Computed values

Q: What does AM05 give for Sn3S2Se4 in Cm (remark: doubtful)?
A: The hole mass (harmonic mean over directions) is 0.461 m_e.

Q: What does PBE give for In₃Cu₅O₄ in P2?
A: The lattice constant a is 4.530 Å, the lattice constant b is 7.358 Å and the lattice constant c is 6.311 Å.

Task: estimate the rev-vdW-DF2 result for a neutral W vacancy defect (VW) in WMoSTe₃ in P-3m1 (36-atom supercell).
Answer: largest spin moment on one atom 0.000 μB

Q: What does HSE06 give for AlInPAs in Pm (remark: doubtful: it includes the strain energy of another functional's geometry)?
A: The energy of mixing from In2PAs and Al2PAs in the R3m structure is 9.928 meV/atom.

Q: What does PBEsol+D3(BJ) give for MgHg₂S₃(11-20) in P3m1 (film 4.1 angstroms in thickness)?
A: The electron affinity is 4.04 eV.

Task: estimate the MACE-MPA-0+D3(BJ) (machine-learned potential) result for Bi₄TeS₃Se₂ in P2/m.
Answer: formation energy -0.39 eV/atom

Task: estimate the PBEsol result for HfSiO₄ (hafnium(IV) silicate) in Cmmm (remark: doubtful: it includes the strain energy of another functional's geometry).
Answer: formation energy -3.06 eV/atom
When HfSiO4 (hafnon (zircon structure), I41/amd) is measured, the formation enthalpy is -2050.6 kJ/mol (298 K, drop solution calorimetry).

Task: estimate the PBE result for SnPbSTe in R3m.
Answer: lattice constant a 4.388 Å and lattice constant c 21.64 Å

Q: What does SevenNet-l3i5 (machine-learned potential) give for a neutral O vacancy (next to 1 Ge and 2 Si) in GeSiO4 in Pmmm (36-atom cell, from the pure elements)?
A: The formation energy is 4.40 eV.

Q: What does PET-OMat-S (machine-learned potential) give for Li3Cl2Br in P3m1?
A: The formation energy is -1.88 eV/atom.

Task: estimate the PBEsol result for a Zr atom occupying a Ti lattice site (ZrTi) (site 1 of 2) in Ti₃TaSi₈ in Cm (1 of 6 replaced).
Answer: density of states within about 0.4 eV of the Fermi level 0.339 states/eV per atom

Q: What does r2SCAN give for Ga₂GeSiO₇ in Cm?
A: The mean distance from Ga to its 6 nearest neighbours is 2.089 Å.

Task: estimate the SevenNet-l3i5 (machine-learned potential) result for an As atom occupying a P lattice site (AsP) (next to 3 Ta and 3 W) in TaWMoP₃ in P3m1 (1 of 12 replaced).
Answer: substitution energy 1.17 eV

Task: estimate the PBEsol result for a neutral Ge vacancy defect (VGe) (site 3 of 4) in Ge₂Si in C2/m (in the silicon-rich limit, using a cell of 36 atoms).
Answer: formation energy 2.60 eV

Task: estimate the r²SCAN+SOC result for B substituting for C (site 2 of 5) in GeSi5C5Sn in P3m1 (20% B).
Answer: density of states within about 0.4 eV of the Fermi level 0.148 states/eV per atom

Q: What does PBE give for PtNiAl₂(100) in Pmn2₁ (film 6.2 angstroms in thickness)?
A: The work function is 4.68 eV.

Q: What does PBE give for GeSi₅ in C2/m?
A: The bulk modulus is 84 GPa.

Q: What does LDA give for F substituting for O (next to 1 Pd) in Sr2PdO3 in Immm (1 in 15) (remark: doubtful: it includes the strain energy of another functional's geometry)?
A: The substitution energy is -1.07 eV.

Q: What does LDA (VWN) give for a Sb atom occupying a Te lattice site (SbTe) (site 3 of 4) in Sn₄GeSeTe₄ in R3m (dopant: Sb, 8.33%)?
A: The computed gap between filled and empty levels is 0.000 eV.

Task: estimate the GFN1-xTB (tight binding) result for Si3C in Imm2.
Answer: density of states within about 0.4 eV of the Fermi level 0.146 states/eV per atom

Task: estimate the revTPSS result for ordered AlP₀.₅As₀.₅(11-20) in R3m (film 9.9 angstroms in thickness).
Answer: electron affinity 4.66 eV

Q: What does rev-vdW-DF2 give for Ge₄SSe₂Te in Pm?
A: The lattice constant a is 4.450 Å, the lattice constant b is 3.919 Å, the lattice constant c is 11.07 Å and the β of the conventional cell is 90.64 °.

Q: What does PBEsol give for a neutral Al vacancy defect (VAl) (site 2 of 2) in ScBiAl₂O₆ in R3 (40 atoms per supercell, pure elements as reference)?
A: The formation energy is 9.75 eV.

Q: What does r2SCAN give for KGeI₃ (potassium germanium triiodide) in R3m?
A: The volume is 44.6 Å³/atom.